Simulation summary

Formula & Symmetry & System & Functional & Remark & Result \\
\hline
Na$_2$DyReO$_6$ & P2$_1$/c & - & PBE0 & - & density 6.47 g/cm³; energy above competing phases 62 meV/atom \\
In7AsP6 & Cmc21 & - & r2SCAN+rVV10 & - & calculated least direct gap 0.99 eV \\
Cs$_4$NaSnWO$_3$F$_9$ & R3m & (01$\bar{1}$2) surface plane & r²SCAN & - & surface energy 0.22 J/m² \\
Tl2TiO3 & Pnma & - & r²SCAN & - & shear modulus 15 GPa; Young's modulus 37 GPa \\
olivine magnesium orthosilicate & - & (010) surface plane & r²SCAN & on (010), C next to Mg, H to O & barrier to splitting gaseous CH4 in r2SCAN 1.25 eV; barrier to splitting adsorbed CH4 in r2SCAN 1.59 eV; transition-state energy for splitting CH4 in r2SCAN 1.25 eV; energy of CH4's fragments side by side in r2SCAN 1.04 eV \\
Tl$_4$Sr$_8$GaNb$_{10}$ReO$_{40}$ & P4/m & - & r²SCAN & - & net magnetic moment 0.00 μB per atom \\
Hf$_3$Nb$_4$N$_8$ & P6$_3$/mmc & - & r²SCAN & - & shear modulus 196 GPa; Young's modulus 475 GPa \\
Mg2CdS3 & Cmc21 & - & r²SCAN & - & bulk modulus 60 GPa \\